1. zinc-blende Si0.5Ge0.5 [#216], Mn_Si, an ordered alloy, charge +1, spin 1, about Td symmetry, nucleus: Mn with 4 Ge at 2.51 Å, part of the defect and with the most spin: HSE06 (remark: transition-metal guests' couplings missed their lab check; may be spin-contaminated; the orbital term is left out, and may be large) A_iso(⁵⁵Mn) -65.0 MHz, dipolar part T of the ⁵⁵Mn hyperfine interaction (A∥ = a_iso + 2T) 0.00 MHz
2. wurtzite gallium nitride [#186], Mn_Ga-Be_Ga associate, charge -1, spin 2, about Cs symmetry, nucleus: Mn with 4 N at 1.92 to 2.04 Å, part of the defect and with the most spin: PBEsol on HSE06 geometries (remark: transition-metal guests' couplings missed their lab check; the orbital term is left out, and may be large) A_iso(⁵⁵Mn) -83.2 MHz, dipolar part T of the ⁵⁵Mn hyperfine interaction (A∥ = a_iso + 2T) -22.6 MHz